Calculated properties

- gaseous TiF2(NH2), name: amidodifluorotitanium: binary-encounter-Bethe (BEB) theory on Hartree-Fock orbitals with an ωB97M-V threshold (remark: not checked against measurements) electron-impact ionisation rate coefficient for Maxwellian electrons at kT = 2 eV 1.3e-16 m³/s, electron-impact ionisation rate coefficient for Maxwellian electrons at kT = 3 eV 9.8e-16 m³/s, electron-impact ionisation rate coefficient for Maxwellian electrons at kT = 5 eV 6.7e-15 m³/s
- a-InGaZnO (In:Ga:Zn = 1:3:2), O atom (neighbours Ga at 1.83 Å (which has 4 O), Ga at 1.86 Å (4 O), Zn at 1.99 Å (4 O)), pristine, quenched model 8, 1 eV broadening, energies calibrated against the measured ZnO peak: r2SCAN with half a core hole (remark: not checked against measurements; a learned potential made the glass) oxygen K-edge photoabsorption cross section at peak 1 of 3 1.05 Mb, σ_peak (O K-edge, 2nd of 3 peaks) 1.09 Mb, O K-edge XANES peak cross-section (peak 3 of 3) 0.56 Mb
- Ga(C2H5)2(OH)···H2O precursor complex on the gas-phase protolysis pathway to Ga(C2H5)(OH)2 + C2H6, spin singlet: PBE0-D3(BJ)//ωB97X-D3(BJ) (remark: not checked against measurements) H(298 K) − ΣH(free reactants, 298 K) -50.5 kJ mol⁻¹
- the aqueous reaction Si(OH)(CH3)(OSiH3)2 + S(O)2(OH)(OOH) → Si(OH)(OCH3)(OSiH3)2 + H2SO4, undissociated molecules at 1 mol/L in pure water, no explicit solvent: r2SCAN-D4/SMD//B3LYP-D4 (remark: checked against only a few measurements) ΔG_rxn at 25 °C -333.3 kJ mol⁻¹
- one Pb atom on free-standing monolayer 1H-WSe2 with a vacancy of one W and all its six Se neighbours: HSE06+rVV10 on r2SCAN+rVV10 geometries (remark: the same calculation in r2SCAN+rVV10 missed its lab check; the empty opening is metastable) E_ads at the most favorable site, referenced to the isolated atom, positive for binding 6.70 eV, energy relative to an adatom on the pristine sheet at its deepest site -5.76 eV
- HfO2 in Pca21, F on O's site next to Sr on Hf's site, charge 0, spin 1/2, on the O site with 3 Hf at a mean 2.10 Å, about C1 symmetry, nucleus: Hf with 7 O at 2.01 to 2.33 Å, 2.08 Å from the atom with the most spin: r2SCAN on HSE06 geometries (remark: this charge is never the stable one; the electron may be partly the host's own) Voronoi spin population of the atom -0.010 electrons
- β-Si3N4, C_Si-Ti_Si, charge-state-specific ground-state geometry: DD-r2SCAN (remark: its two charges lie on unlike sites or axes; not checked against measurements) (−/0) level relative to the valence band maximum 3.79 eV, dε(0/-1)/dP, referenced to the VBM 45 meV/GPa, pressure coefficient of the (0/-1) transition level relative to the conduction band, as depth below the CBM -31 meV/GPa
- (Al,Mo)-codoped Hf0.5Zr0.5O2 in the non-polar Pbcn phase, with Al on 12.5% and Mo on 6.25% of cation sites, zero stress, one Hf13Zr13Al4Mo2O64 special quasirandom structure (SQS): r2SCAN+rVV10 effective coordination number around Al 5.4, average first-shell bond length of Al 1.934 Å, effective coordination number around Hf 5.7, average first-shell bond length of Hf 2.071 Å, effective coordination number around Zr 5.7, average first-shell bond length of Zr 2.089 Å
- ScAl in Pm-3m, Cl at a vacancy of Al near Al on Sc's site: DFT-PBEsol (remark: not checked against measurements; may depend on the cell's size) E_f − E_f(Cl_Sc) -0.20 eV
- TiSi2 in Cmcm, germanium diffusing by the vacancy mechanism, replacing silicon, paired with a silicon vacancy, with a < c < b: RPBE on r2SCAN geometries (remark: not checked against measurements; activation energies built on it missed their lab check) barrier to migration parallel to the (010) plane 0.93 eV, upper-bound activation energy for migration in three dimensions 1.91 eV, highest saddle-point energy for solute jumps, relative to the most stable solute–vacancy pair 0.69 eV
- CuZn in Pm-3m, under uniaxial tension along [100], all other stress components relaxed: DFT-r2SCAN smallest Christoffel matrix eigenvalue ρv² over all directions at 3.8% tensile strain 6.7 GPa
- SiO2 on the Si3N4 substrate, Si atom (bonded to 2 O at 1.62 to 1.63 Å, 1 N at 1.72 Å and 1 Si at 2.43 Å; 1.2 Å from the defect's centre; 0.2 Å into the amorphous Si3N4 from the interface) at an O vacancy (charge 0; 0.3 Å into the amorphous Si3N4 from the interface) in a stack: r2SCAN ΔSCF on HSE06 geometries (remark: atoms' shifts narrowly missed their lab check; one small model of the interface; the frozen core made Si's shifts 12% too large in test molecules) Si 2p chemical shift from the average binding energy in the bulk-like region of the amorphous Si3N4 in the absence of the defect 0.14 eV
- low quartz (SiO2), Al_Si-Cu_i, charge state 0: DFT-r2SCAN net Bader charge of one oxygen atom located 3.3 Å from the centre of the defect -1.60 e, net Bader charge of one oxygen atom located 3.4 Å from the centre of the defect -1.64 e, net Bader charge of one silicon atom located 3.5 Å from the centre of the defect 3.25 e, net Bader charge of one oxygen atom located 3.5 Å from the centre of the defect -1.64 e, net Bader charge of one oxygen atom located 3.7 Å from the centre of the defect -1.63 e, net Bader charge of one silicon atom located 3.8 Å from the centre of the defect 3.25 e
- pristine β-Ga2O3(010), surface O atom (bonded to Ga, and to Cl of the adsorbate; 0.3 Å above the adsorbate-free surface's top heavy atom) beside reacted Cl2 (split into Cl (on O) and Cl (on Ga)), adsorption density 0.73 nm⁻²: r2SCAN on r2SCAN+rVV10 geometries (remark: the surface is metastable, as it has a lower form; other products may be lower) Bader atomic charge q(O) in the electronic ground state -0.85 e
- Cp adsorbed on Ni/Si-terminated NiSi(111) precovered with 10.4 O per nm², surface cell area 1.16 nm²: r2SCAN+rVV10//rev-vdW-DF2 (remark: the same calculation in rev-vdW-DF2 missed its lab check on clean surfaces; the layer has a lower arrangement that the search missed; the search may have missed a lower arrangement of the layer; may include a further rebuilding of the surface) formation energy with CH4(g) and H2(g) as reference states 6.07 eV, weakening of adsorption relative to the clean surface (positive if weaker) 1.32 eV
- clean In0.5Ga0.5As(110) surface, intact adsorbed HfCl4, adsorption density 0.69 nm⁻²: r2SCAN on r2SCAN+rVV10 geometries (remark: the alloy is an ordered stand-in) adsorption-induced vacuum level shift ΔE_vac (relative to the surface without adsorbate) 0.41 eV
- La-doped polar orthorhombic ZrO2 (Pca2₁) with La on 6.25% of cation sites and charge-compensating vacancies on 1.56% of O sites, (001) layer under equibiaxial strain of +2%, one Zr30La2O63 special quasi-random cell, domain-wall-free switching through Pbcm with oxygen displaced across the cation layers: DFT-r2SCAN (remark: not checked against measurements) activation barrier for ferroelectric switching 152.1 meV per formula unit, ΔE between final and initial polarization states, E_final − E_initial, with dopants kept on their original sites 6.9 meV per formula unit, spontaneous polarization P_s (half the switched charge along c) 71.4 μC/cm²
- a-InGaZnO (In:Ga:Zn = 2:3:1), O atom (bonded to 1 In, 1 Ga and 2 Zn; 2.39 Å from the defect) at interstitial H (charge +1; as a hydroxyl; nearest metals Zn at 2.5 Å, In at 2.7 Å, Zn at 2.7 Å, In at 2.8 Å and Ga at 3.1 Å): DFT-r2SCAN (remark: such values missed their lab check; a learned potential made the glass; includes a lasting rearrangement of the glass) ¹⁷O quadrupolar coupling constant C_Q -3.05 MHz, asymmetry parameter of the nuclear quadrupole interaction 0.76
- Cu in Fm-3m, I adatom on the (111) surface, surface: vicinal (332) (unreconstructed), step: B (close-packed, triangular microfacet), terrace width: 11.7 Å, coverage: 1 I/7.6 Å of step, site: mid-terrace fcc hollow, coordination: 3 Cu_terrace: DFT-PBEsol (remark: converged only to about 0.04 eV) WF shift vs. the pristine surface -0.16 eV
- 4H-SiC in P63mc, As on Si's site next to vanadium (V, which isn't a vacancy) on Si's site, 4H polytype, charge 0, spin 1, on the hexagonal site of Si and the quasi-cubic site of Si, about Cs symmetry, nucleus: As with 4 C at 1.89 to 1.94 Å, part of the defect, 3.17 Å from the atom with the most spin: DFT-HSE06 ⁷⁵As NQCC -30.2 MHz, nuclear quadrupole coupling asymmetry η 0.22, Voronoi spin population of the atom 0.013 electrons, l = 0 projected spin population in the atom's PAW sphere 0.005 electrons, p-projected spin magnetization within the atom's PAW sphere 0.006 electrons
- zinc-blende Ge0.5Si0.5, Au_i, ordered structure, +1 charge state: DFT-PBEsol (remark: rough, as an atom is too loosely held to be harmonic) spring constant along the Au–Si axis for each of the 3 nearest Si atoms 5.5 eV/Å², spring constant along the Au–Ge axis for each of the 3 nearest Ge atoms 5.2 eV/Å²
- OH-terminated amorphous InGaZnO4 (6.9 OH nm⁻²), band of the O-H stretch of weakly hydrogen-bonded OH bonded to Ga (one mode per cell) at the reacting site before the step O-H* + SiMe3(NMe2) → O-SiMe3* + HNMe2, cell area 1.2 nm²: r2SCAN+rVV10 (remark: one small patch, and a learned potential made the glass) average length of the bonds undergoing the stretching vibration 0.969 Å, Cartesian interatomic force constant along the bond 47.1 eV/Å², HB length (H...O) 2.21 Å
- gaseous HfCp(NMe2)3, name: (cyclopentadienyl)tris(dimethylamido)hafnium: G0W0@ωB97X-D3(BJ)//ωB97X-D3(BJ) (remark: not checked against measurements) E_B of occupied level 7 (numbered from the HOMO, degenerate levels grouped) 12.6 eV, E_B of occupied level 8 (numbered from the HOMO, degenerate levels grouped) 13.3 eV, E_B of occupied level 9 (numbered from the HOMO, degenerate levels grouped) 13.3 eV, E_B of occupied level 10 (numbered from the HOMO, degenerate levels grouped) 13.7 eV, E_B of occupied level 11 (numbered from the HOMO, degenerate levels grouped) 14.6 eV, E_B of occupied level 12 (numbered from the HOMO, degenerate levels grouped) 15.0 eV
- GaAs(110) clean surface, reaction AsH3(g) → AsH2* + H* (dissociative adsorption; AsH2 goes to the Ga atom and H to the Bi atom) at two bonded surface atoms (bare Ga and bare Bi), 1.35 nm² surface cell: r2SCAN+rVV10 formed As-Ga bond length in the final state (FS) 2.43 Å, formed H-Bi bond length in the final state (FS) 1.85 Å
- TiN(111), with a full layer of NH in the places of the next N, surface Ti atom (bonded to 5 N, and to N of the adsorbate; 1.1 Å below the adsorbate-free surface's top heavy atom; one of 2 alike) beside adsorbed atomic N, coverage 1.08 per nm²: RPBE ΔSCF on r2SCAN+rVV10 geometries (remark: its lab check passed, but had no case like this; an idealized termination; a bond of the surface opens) titanium 2p3/2 core-electron binding energy shift (ΔCEBE) from the same level in the substrate -0.03 eV
- ordered Mg0.5Zn0.5O in Pmc21, Ta_i, atomically ordered alloy: DD-RSH-CAM (remark: the guest may have taken a host atom's site; this charge state isn't settled) d_min(Ta–O), q = +3 1.82 Å
- Ta2C in P-3m1, N_i, at 1 bar N2, assuming no compound formation: RPBE on rescaled r2SCAN geometries (remark: not checked against measurements; beyond the dilute limit, so only a formal value) log10 of the equilibrium concentration of dissolved N in atoms per host atom at 100 °C 3.7, log10 of the equilibrium concentration of dissolved N in atoms per host atom at 400 °C -0.2, log10 of the equilibrium concentration of dissolved N in atoms per host atom at 800 °C -1.9
- wurtzite GaN in P63mc, B on Ga's site next to In on Ga's site, charge 0: DFT-r2SCAN (remark: such values missed their lab check) N 1s XPS binding energy shift from the pristine host (initial-state approximation, one atom 1.1 Å away from the defect center) 0.09 eV, initial-state N 1s core-level binding-energy shift relative to the perfect crystal, averaged over 2 atoms 2.3 Å from the defect center 0.21 eV, nitrogen 1s initial-state core-level shift (CLS) in binding energy with respect to the pristine crystal, for the one atom with the lower value among 2 inequivalent types 2.7 Å from the center of the defect -0.20 eV, initial-state N 1s core-level binding energy shift relative to the pristine crystal for an atom 2.7 Å from the defect center (higher value of 2 inequivalent site types at that distance) -0.14 eV, N 1s XPS binding energy shift from the pristine host (initial-state approximation, one atom 3.1 Å away from the defect center) 0.18 eV, N 1s XPS binding energy shift from the pristine host (initial-state approximation, one atom 3.5 Å away from the defect center) -0.08 eV
- non-crystalline In-Ga oxide of metal composition In:Ga = 1:2, O atom (bonded to 2 Ga; 3.21 Å from the defect) at an O vacancy (charge +2; the missing O was bonded to 1 In and 2 Ga; nearest metals In at 2.1 Å, Ga at 2.2 Å, Ga at 2.4 Å, Ga at 3.0 Å and Ga at 3.7 Å): HSE06 on r2SCAN geometries (remark: such values missed their lab check; a learned potential made the glass; includes a lasting rearrangement of the glass) ¹⁷O quadrupolar coupling constant C_Q -6.54 MHz
- an extra Ni atom in organosilicate glass (SiCOH) with CH2 as a quarter of its bridges, charge +1, mean over cells: DFT-r2SCAN (remark: the glass is a bond-switching model) atoms-in-molecules charge of Ni at the migration TS 0.76 e, net spin moment at the migration saddle point 1 μB, closest-atom distance from Ni in the transition-state configuration for migration 1.76 Å, strain energy of the amorphous host at the migration saddle point 0.70 eV
- bare (111) surface of cubic bixbyite In2O3, C atom (bonded to 2 H, N and C; C-N 1.46 Å, C-C 1.53 Å; one of 3 alike) of intact adsorbed Hf(NEtMe)4, adsorption density 0.56 nm⁻²: PBEsol ΔSCF on r2SCAN+rVV10 geometries (remark: its lab check passed, but had no case like this) C 1s core-level binding energy (CLBE, from the surface's pre-adsorption vacuum level, aligned to one measured peak) 290.87 eV
- slab model of the orthorhombic Pca21 ZrO2 (101) surface (free-standing, 8 cation layers), polar axis: c, adsorbate: O as peroxide, atoms added per face per cell: 1, cell area: 37 Å²: one-shot HSE06 on r2SCAN+rVV10 orbitals and geometries (remark: not checked against measurements; it may have no barrier to the lower form; only metastable; the k-mesh can miss a band edge) bulk-based EA of the positively polarized surface 0.98 eV, electron affinity (EA) based on the bulk conduction band edge, on the face with negative polarisation charge 3.85 eV